Formula	Space group	System	Method	Remark	Result
AuKS	Cmcm, orthorhombic	-	r2SCAN	without LO-TO splitting	maximum zone-center phonon frequency (no LO-TO splitting) 326 cm^-1
BiCuOSe	P4/nmm, tetragonal	-1.5% biaxial strain in the (001) plane	PBEsol	-	ε⊥ (normal to the (001) plane) 1.910 %
InNZr2	R3m, rhombohedral	-	HSEsol	-	D(E) averaged from about 0.2 eV below to about 0.2 eV above EF 0.338 states/eV per atom; average electron speed at the Fermi level 5.094 10⁵ m/s
In2Al	P4/mmm	-	WC	-	D(E) averaged from about 0.2 eV below to about 0.2 eV above EF 0.438 states/eV per atom